W7Ti (space group Im-3m) by DFT (r2SCAN) -> density ρ 17.51 g/cm³, energy relative to the most stable decomposition products 7 meV per atom, cohesive energy (E_coh) 7.62 eV per atom, DOS at the Fermi level 0.31 per eV per atom
CdHg3Te4(001) surface (space group I-42m) by r²SCAN+rVV10 -> VBM depth below vacuum 5.4 eV